1. HfO2: polar orthorhombic HfO2 with 3 O removed, in charge state +2, structure 8364a6: PBEsol energy from the start 0.49 eV
2. Si: silicon with 1 C, 1 N and 2 H added, and 1 Si removed, in charge state −1, structure aae5ee: PBEsol energy from the start -1.08 eV